Calculated properties

Ge4Hf3Sb4Zr in I4mm by LDA => density of states within about 0.4 eV of the Fermi level 0.331 states/eV per atom
Ag3F7Ti in R3m, uniaxially strained by +2% along [11-20], zero transverse strain by HSE06 => theoretical smallest direct gap 3.482 eV
AlGa3N4 in Cm by PBEsol => bulk modulus 192 GPa
BaAl2O4 in C2, -3.6% uniaxial strain along [001] by rigid-ion Morse (force field) (remark: doubtful) => energy relative to the unstrained cell 1.236 meV/atom, uniaxial stress, positive in tension -1.353 GPa
PbSeTe3Zn3 in Pmm2 by PET-MAD-S 1.6 (machine-learned potential) => energy of formation -0.52 eV per atom
InS2Sc in R3m by LDA (VWN) => theoretical smallest direct gap 1.414 eV
AlBAs2 in R3m by LDA => volume 17.6 Å³ per atom
BeSSe5Zn5 in Pm by r2SCAN => static permittivity 9.1
AgNiSrZn2 in Cmcm by LDA => density of states within about 0.2 eV of the Fermi level 0.491 states/eV per atom
N6Ta2TiW3 in P3m1 by PBEsol => elastic constant C33 746.8 GPa, elastic constant C44 154.8 GPa, Poisson's ratio (Hill average) 0.269, longitudinal speed of sound in a polycrystal 6.661 km/s, transverse speed of sound in a polycrystal 3.743 km/s, elastic Debye temperature 572.6 K
O6RuSrTe in P312, at a pressure of 20 GPa by r²SCAN+SOC => net moment 0.22 μB per atom
kesterite Cu2GeS4Zn, (100) plane strained biaxially by +3% by PBEsol => energy relative to the unstrained cell 9.881 meV/atom, mean in-plane stress, positive in tension 2.850 GPa
BaMgSiSn2 in I-4m2, with the lattice vectors of BaMgGaSn2 by r2SCAN (remark: without LO-TO splitting) => top optical phonon 233 cm⁻¹
AgSnZr in I4mm by OFR2 => volume 20.6 Å³ per atom
IrRhW2 in P4/mmm by r2SCAN => elastic constant C13 219.0 GPa, elastic constant C33 571.5 GPa, elastic constant C44 217.8 GPa, Poisson's ratio (Hill average) 0.270, longitudinal speed of sound in a polycrystal 5.604 km/s, transverse speed of sound in a polycrystal 3.147 km/s
Au2Bi2InSb in P-4m2 by optB88-vdW => theoretical band gap 0.00 eV